compound	symmetry	case	theory	remark	result
TiW2	C2/m	-	PET-MAD-S 1.6 (machine-learned potential)	-	volume 16.0 Å³/atom
Mg2PtSi (10-10) surface	P6_3/mmc	slab thickness = 7.4 Å	PBE	doubtful	density of states within about 0.2 eV of the Fermi level 0.437 states/eV per atom
YAl4N5	C2/m	-	revTPSS	doubtful: it includes the strain energy of another functional's geometry	formation energy -1.26 eV/atom
MoFeCuMg (110) surface	P4mm	slab thickness = 7.5 Å	PBEsol	-	calculated band gap 0.00 eV
rutile GeO2	P42/mnm	(100) surface, 11.1 Å film	PBEsol	-	ionization energy 8.33 eV
CoCu2 (11-20) surface	P-3m1	slab thickness = 5.0 Å	PBEsol	-	surface energy 2.17 J/m2
TiNbCN	I-4m2	-	PBEsol	-	density of states within about 0.4 eV of the Fermi level 0.337 states/eV per atom
CuAu-ordered InGaP2	P-4m2	-	SCAN	-	energy of mixing from InP and GaP in the F-43m structure 30.62 meV/atom
VRu2IrO8	Pm	-	BLYP	-	density of states within about 0.4 eV of the Fermi level 0.575 states/eV per atom; spin polarisation near the Fermi level 22.08 %; largest spin moment on one atom 0.591 μB
P (phosphorus)	-	substitutional Sb in a sheet, with 5.56% antimony	PBEsol	doubtful	electron affinity 4.51 eV
GaAl5As4Sb2	P1	neutral Ga-on-Sb antisite defect (next to 3 Al and 1 Ga), 24 atoms per supercell	PBEsol	-	mean outward shift of the defect site's first shell of neighbours -0.095 Å; largest shift of a host atom 0.145 Å
ZnInAlO4	R3m	-	HSE06	-	calculated band gap 3.45 eV